DFT results

crystal & system & theory & remark & result \\
\hline
amorphous Al2O3 with 7.2 OH/nm² & isopropoxodimethylaluminium adsorbed on a full inhibitor layer of bis(dimethylamino)dimethylsilane (bound by SiMe2(NMe2)2 + H* → SiC4H12N* + C2H7N; 1.8 per nm²), less one molecule per cell,, 1.11 nm² periodic slab, gas held at 10 Pa & transition-state theory on optB88-vdW//r2SCAN+rVV10 & not checked against measurements; one patch of a glass that a learned potential made; the slab has a lower form; with estimated vibrations & log10 of the equilibrium fractional coverage by the intact molecule at 250 °C, ignoring reactions 0.0 \\
amorphous SiO2 with 4.1 OH/nm² & RuO4 adsorbed on a full inhibitor layer of trimethoxy(propyl)silane (bound by Si(nPr)(OMe)3 + H* → SiC5H13O2* + CH4O; 2.8 per nm²), less one molecule per cell,, 1.45 nm² periodic slab, gas held at 10 Pa & transition-state theory on rev-vdW-DF2//r2SCAN+rVV10 & not checked against measurements; one patch of a glass that a learned potential made; the slab has a lower form; with estimated vibrations & log10 of the equilibrium fractional coverage by the intact molecule at 250 °C, ignoring reactions -7.0 \\
amorphous HfO2 with 6.7 OH/nm² & dimethylbis(methylcyclopentadienyl)hafnium adsorbed on a full inhibitor layer of acetic acid (bound by AcOH + OH* → C2H3O2* + H2O; 6.7 per nm²), 1.19 nm² periodic slab, gas held at 10 Pa & transition-state theory on optB88-vdW//r2SCAN+rVV10 & not checked against measurements; one patch of a glass that a learned potential made; with estimated vibrations & log10 of the equilibrium fractional coverage by the intact molecule at 250 °C, ignoring reactions -4.9 \\
Mo (110), bare & MoCl5 adsorbed on a full inhibitor layer of pyrrole (bound by pyrrole → C4H4N* + ½ H2; 4.6 per nm²), 1.54 nm² periodic slab, gas held at 10 Pa & transition-state theory on rev-vdW-DF2//r2SCAN+rVV10 & not checked against measurements; each molecule is taken to wait as the bound ion; the adsorbed precursor is ionized, so this holds only at about one per cell; with estimated vibrations & log10 of the equilibrium fractional coverage by the intact molecule at 400 °C, ignoring reactions -0.3 \\